Computed values

Au5CuBi4, thin (110)-oriented layer, about 12 Å thick, with Sb for the outermost Bi; DFT-PBEsol; ⟨d_NN⟩ 2.676 angstrom; out-of-plane distance between the outermost atoms 10.46 angstrom; first-neighbor distance from a substitutional site to the film's host atoms 2.677 angstrom
Sr2Au3Al4Sb (P-4m2, #115), neutral Sr monovacancy, 30-atom cell, from the pure elements; MS1 (remark: doubtful: it includes the strain energy of another functional's geometry); E_f 2.96 eV
Heusler MnCo2Sn; DFT (LDA); DOS near E_F (about ±0.4 eV) 0.536 states/eV per atom; spin polarisation near the Fermi level 32.68 %; highest spin moment of any atom 3.035 μB; vs lab value: ordered moment 3.6 μB (L2_1, for Mn)
zinc sulphide (P3m1, #156); DFT-HSE06; computed max. energy gap near E_F 3.312 eV; computed E_LUMO − E_HOMO 3.312 eV; vs lab value: ZnS (β, F-43m): band gap 3.54 eV (300 K)
Zr3RuZn2 (P-3m1, #164); DFT-r2SCAN; lattice constant a 4.653 angstrom; unit-cell parameter c 5.769 angstrom
RuIr3O8 (R-3, #148); r²SCAN-L; DOS near E_F (about ±0.4 eV) 0.621 states/eV per atom
Pb3TiSn2O9 (P3m1, #156), In on the Pb site (site 3 of 3), 1 in 6; PET-OMat-S (machine-learned potential); substitution energy E_sub 1.11 eV
fct CoPt, Rh on the Pt site, 1 in 16; DFT-HSE06 (remark: doubtful: it relaxed to a cell whose proportions differ from the given one's by over 8%); substitution energy E_sub 0.37 eV
Y2RhSi3 (P6_3/mmc, #194); DFT-HSE06 (remark: doubtful: it includes the strain energy of another functional's geometry); ΔH_f -1.08 eV per atom
MgCd4Se5 (I-4), (100) surface, 4.8 Å film; BEEF-vdW (remark: doubtful: it includes the strain energy of another functional's geometry); surface formation energy 0.52 J/m²
spinel FeV2O4, Mg on the Fe site, 1 in 4; DFT-PBEsol; lattice constant a 8.303 angstrom; average distance from the dopant site to its 4 nearest neighbors 1.952 angstrom; relative change in volume per atom 0.467 %
InAlBi2 (I-42d), (110) surface, 7.0 Å film; DFT-r2SCAN; surface formation energy 0.41 J/m²
Cs3PS3 (R3m, #160), neutral P on the S site, 28-atom cell; DFT-PBEsol; cell spin magnetic moment 1 μB; highest spin moment of any atom 0.164 μB
Sr6Co2C6P5N (Pm, #6); r²SCAN+rVV10; volume 21.2 Å3/atom
HfTaB4 (P6/mmm, #191), (11-20) face, 9.3 Å film; DFT (LDA) (remark: doubtful: it includes the strain energy of another functional's geometry); surface formation energy 3.34 J/m²
Cd2ZnHg5S2Te6 (Cm, #8); DFT-PBEsol; excess enthalpy over a mechanical mixture of Pmm2 CdHg3STe3 and Pmm2 CdZn3STe3 1.986 meV/atom
BaLu2NiO5 (Immm, #71); v2-sregTM; highest spin moment of any atom 1.603 μB
ScIrO4 (P21/c), (001) surface, 10.6 Å film; DFT-PBEsol; E_vac − E_F 5.53 eV
Cs2IrPdO6 (P-3m1), neutral O vacancy, 30-atom cell, from the pure elements; DFT-PBEsol (remark: not the ground state; doubtful); E_f 1.52 eV
V5Se4 (I4/m, #87), Si on the vanadium site (12-fold site), 10% Si; HSE12; DOS near E_F (about ±0.4 eV) 0.157 states/eV per atom
Ta4Nb5 (I4/mmm), (100) surface, 9.8 Å film; MACE-MPA-0 (machine-learned potential); surface formation energy 2.46 J/m²
YCu6O8Cl (Fm-3m), Zn substituting for Cu, 1 in 12; SG4; DOS near E_F (about ±0.4 eV) 0.424 states/eV per atom
TaW7 (P-4m2, #115), Ti on the Ta site, 1 in 4; SevenNet-0 (machine-learned potential); substitution energy E_sub -0.06 eV
Zr6V5BiC2 (Cm, #8), close pair; DFT-PBEsol (remark: doubtful: the cells may differ in a second way, such as a distortion that only some of them made, so their differences needn't come from the stated change); DOS near E_F (about ±0.4 eV) 1.040 states/eV per atom